With PET-OMAD-S (machine-learned potential), we obtain for cubic MoVW₂ (F4̄3m) a formation enthalpy of -0.1 eV atom⁻¹.
With DFT-PBEsol, we obtain for tetragonal AsBi₂GaIn₂ (I4̄m2) a formation enthalpy of 0.0 eV atom⁻¹.
Calculations on tetragonal Al₃MnRh₂ (P4/mmm) with DFT (LDA) (remark: doubtful: it includes the strain energy of another functional's geometry) yield a formation enthalpy of -0.7 eV atom⁻¹.
Calculations on monoclinic NbO₆ScSr₂ (C2/m) with DFT-HSE06 yield a formation enthalpy of -3.3 eV atom⁻¹.
Calculations on trigonal AsGaInP (P3m1) with DFT-r2SCAN yield a formation enthalpy of -0.4 eV atom⁻¹.
With DFT-HSE06, we obtain for orthorhombic Au₄InSc (Cmmm) a formation enthalpy of -0.5 eV atom⁻¹.
With BLYP, we obtain for rhombohedral BaO₆Pb₂Ru (R3̄) a formation enthalpy of -1.5 eV atom⁻¹.
Calculations on rhombohedral Ni₂O₆TiZr (R3) with optB88-vdW (remark: doubtful: it includes the strain energy of another functional's geometry) yield a formation enthalpy of -2.4 eV atom⁻¹.